Simulation summary

When BaBiCs (space group P4/nmm) is calculated with PBE0+SOC, the maximum phonon frequency at Γ (simulation cell) is 106.2 cm^-1.
We ran PET-MAD-S 1.6 (machine-learned potential) on Ba2Ta2O7 (space group Imma) (+3.6% shear strain between [001] and [010]) and found that its energy difference ΔE with respect to the unstrained lattice is 5.590 meV/atom and its stress in shear is 3.409 GPa.